Computed values

Compound	Symmetry	Method	Formation energy per atom [eV/atom]
TlAs4O6Br	#191	r²SCAN+rVV10	-1.24
KBaRhO3	#12	r²SCAN	-1.75